Calculated properties

## ZnTiF6 (R-3), S on F's site
r²SCAN with HSE06 band edges results
remark: further charges may be stable
trap level E_t − E_v (3+/+): 2.97 eV
trap depth E_c − E_t (3+/+): 3.57 eV
trap level E_t − E_v (+/0): 3.46 eV
trap depth E_c − E_t (+/0): 3.08 eV
trap level E_t − E_v (0/-): 4.67 eV
trap depth E_c − E_t (0/-): 1.88 eV

## Rb2YScTe4 (P2/m, no. 10), Mg at the Y position
HSE06 results
remark: further charges may be stable
trap level E_t − E_v (0/-): 0.04 eV
trap depth E_c − E_t (0/-): 1.72 eV

## calcium gallium sulfide (Fddd, no. 70), Li at the Ca position, Wyckoff 8b, (x, y, z) = (0.12, 0.12, 0.62)
r²SCAN with HSE06 band edges results
remark: further charges may be stable
trap level E_t − E_v (0/-): 0.58 eV
trap depth E_c − E_t (0/-): 3.37 eV

## zirconium orthosilicate (I4_1/amd, no. 141), P at the Si position adjacent to a missing Si atom
HSE06 results
remark: P_Si–v_Si can rearrange into a lower defect
trap level E_t − E_v (0/3-): 2.60 eV
trap depth E_c − E_t (0/3-): 3.85 eV

## SrSi7N10 (Pc, no. 7), interstitial Si
DD-RSH-CAM results
trap level E_t − E_v (4+/3+): 1.04 eV
trap depth E_c − E_t (4+/3+): 5.29 eV
trap level E_t − E_v (3+/2+): 1.54 eV
trap depth E_c − E_t (3+/2+): 4.80 eV
trap level E_t − E_v (2+/+): 3.58 eV
trap depth E_c − E_t (2+/+): 2.75 eV

## yttrium aluminum monoclinic (P2_1/c, no. 14), Mg at the Al position, on the 4e position, fractional coordinates 0.09, 0.68, 0.38
DD-RSH-CAM results
remark: further charges may be stable
trap level E_t − E_v (+/-): 2.28 eV
trap depth E_c − E_t (+/-): 5.47 eV

## RbLiHfS3 (Cmcm, no. 63), missing Rb atom
r²SCAN with HSE06 band edges results
remark: further charges may be stable
trap level E_t − E_v (0/-): 0.27 eV
trap depth E_c − E_t (0/-): 2.24 eV

## fluorite calcium difluoride, Na at the Ca position adjacent to O at the F position
PBE0 results
remark: the host may rearrange around Na_Ca–O_F(+1); the host may rearrange around Na_Ca–O_F(0)
trap level E_t − E_v (+/0): 2.17 eV

## Ca3VN3 (Cmcm, no. 63), missing vanadium atom
HSE06 results
trap level E_t − E_v (3+/2+): 0.47 eV
trap depth E_c − E_t (3+/2+): 1.41 eV

## beta-Si3N4 (P63/m), Ti on Si's site
HSE06 results
trap level E_t − E_v (0/-): 3.60 eV
trap depth E_c − E_t (0/-): 2.18 eV
trap level E_t − E_v (-/2-): 5.40 eV
trap depth E_c − E_t (-/2-): 0.38 eV

## ordered InAs0.25P0.75 (P-43m, no. 215), Si at the P position
HSE06 results
trap level E_t − E_v (0/-): 0.12 eV
trap depth E_c − E_t (0/-): 1.02 eV

## hafnium disulphide (R-3m, no. 166), Al at the Hf position
DD-RSH-CAM results
trap level E_t − E_v (+/-): 0.46 eV
trap depth E_c − E_t (+/-): 1.56 eV

## ordered Mg0.5Zn0.5S (P-4m2, no. 115), Eu at the Zn position
r²SCAN with HSE06 band edges results
trap level E_t − E_v (+/0): 1.15 eV
trap depth E_c − E_t (+/0): 2.66 eV

## wolframite-type GaTaO4 (P2/c), W on Ta's site
DD-RSH-CAM results
trap level E_t − E_v (+/0): 4.21 eV
trap depth E_c − E_t (+/0): 2.14 eV
trap level E_t − E_v (0/-): 4.72 eV
trap depth E_c − E_t (0/-): 1.64 eV
trap level E_t − E_v (-/2-): 5.53 eV
trap depth E_c − E_t (-/2-): 0.82 eV

## monoclinic hafnium dioxide, Ca at the Hf position adjacent to S at the O position
r²SCAN results
remark: the host may rearrange around Ca_Hf–S_O(+6); Ca_Hf–S_O(+6) may not be converged; Ca_Hf–S_O(+4) may not be converged
trap level E_t − E_v (6+/4+): -0.40 eV

## alpha-quartz germanium oxide, F at the O position adjacent to Y at the Ge position
PBE0 results
remark: the host may rearrange around F_O–Y_Ge(+2)
trap level E_t − E_v (2+/+): 0.99 eV

## CuGa2AsSe2 (I-4m2, no. 119), vanadium at the Cu position
r²SCAN with HSE06 band edges results
remark: further charges may be stable
trap level E_t − E_v (2+/+): 0.19 eV
trap depth E_c − E_t (2+/+): 0.70 eV

## CdZnSe2 (P-4m2), Al on Zn's site
r²SCAN+rVV10 with HSE06 band edges results
trap level E_t − E_v (+/0): 1.82 eV
trap depth E_c − E_t (+/0): 0.02 eV

## digallium pentatelluride (I4/m, no. 87), I at the Te position, Wyckoff site 8h, x = 0.19, y = 0.33, z = 0
HSE06 results
remark: further charges may be stable
trap level E_t − E_v (+/0): 1.51 eV
trap depth E_c − E_t (+/0): 0.00 eV

## dicalcium hexaborate (P2_1/c, no. 14), N at the O position, on the 4e position, fractional coordinates 0.11, 0.64, 0.03
HSE06 results
trap level E_t − E_v (0/-): 2.36 eV
trap depth E_c − E_t (0/-): 5.16 eV

## zinc(II) oxide (F-43m, no. 216), F at the O position
HSE06 results
remark: further charges may be stable
trap level E_t − E_v (+/0): 2.37 eV
trap depth E_c − E_t (+/0): 0.03 eV

## pseudocubic Si3P4 (P-43m), P on Si's site
r²SCAN with HSE06 band edges results
remark: further charges may be stable
trap level E_t − E_v (+/0): 0.97 eV
trap depth E_c − E_t (+/0): 0.04 eV

## low cordierite Mg2Al4Si5O18, Be at the Al position, on the crystallographic 8k site with (x, y, z) = (0.25, 0.25, 0.25)
HSE06 results
remark: further charges may be stable
trap level E_t − E_v (0/-): 1.10 eV
trap depth E_c − E_t (0/-): 5.62 eV

## Ba2ZnN2 (I4/mmm, no. 139), Zn on the N site
r²SCAN with HSE06 band edges results
remark: further charges may be stable
trap level E_t − E_v (3+/2+): 0.62 eV
trap depth E_c − E_t (3+/2+): 0.66 eV
trap level E_t − E_v (2+/+): 0.86 eV
trap depth E_c − E_t (2+/+): 0.42 eV

## SrTiO3 (Imma), Li on Sr's site
r²SCAN with HSE06 band edges results
remark: By its imaginary polar vibration the perfect crystal would distort at 0 K, and these numbers are for the undistorted form
trap level E_t − E_v (+/-): 0.50 eV
trap depth E_c − E_t (+/-): 2.88 eV

## CuPt-ordered InGaP2 (R3m), Cr on Ga's site
r²SCAN with HSE06 band edges results
trap level E_t − E_v (+/0): 0.11 eV
trap depth E_c − E_t (+/0): 1.38 eV
trap level E_t − E_v (0/-): 0.87 eV
trap depth E_c − E_t (0/-): 0.62 eV

## Zn4V2O9 (P21), Zn vacancy, site 2a at 0.26 0.38 0.74
r²SCAN with HSE06 band edges results
remark: further charges may be stable
trap level E_t − E_v (2+/0): 0.73 eV
trap depth E_c − E_t (2+/0): 3.26 eV
trap level E_t − E_v (0/2-): 1.07 eV
trap depth E_c − E_t (0/2-): 2.92 eV

## Ba2BiSbO6 (R-3, no. 148), missing O atom
r²SCAN with HSE06 band edges results
trap level E_t − E_v (2+/0): 1.46 eV
trap depth E_c − E_t (2+/0): 1.41 eV
trap level E_t − E_v (0/2-): 2.56 eV
trap depth E_c − E_t (0/2-): 0.31 eV

## Ba3Hf2O7 (I4/mmm, no. 139), Hf on the Ba site, on the 4e position, fractional coordinates 0, 0, 0.19
r²SCAN with HSE06 band edges results
remark: further charges may be stable
trap level E_t − E_v (2+/+): 4.36 eV
trap depth E_c − E_t (2+/+): 0.83 eV
trap level E_t − E_v (+/0): 4.47 eV
trap depth E_c − E_t (+/0): 0.72 eV

## AgZnGaTe3 (Cm, no. 8), Zn on the Ag site
r²SCAN+rVV10 with HSE06 band edges results
trap level E_t − E_v (+/0): 0.96 eV
trap depth E_c − E_t (+/0): 0.01 eV

## Ag2CdSiTeSe3 (Cm, no. 8), missing Te atom
HSE06 results
trap level E_t − E_v (2+/0): 0.25 eV
trap depth E_c − E_t (2+/0): 0.96 eV
trap level E_t − E_v (0/-): 1.08 eV
trap depth E_c − E_t (0/-): 0.13 eV
trap level E_t − E_v (-/2-): 1.17 eV
trap depth E_c − E_t (-/2-): 0.04 eV

## VRuAs (F-43m, no. 216), Te at the As position
r²SCAN with HSE06 band edges results
remark: further charges may be stable
trap level E_t − E_v (+/0): 1.16 eV
trap depth E_c − E_t (+/0): 0.01 eV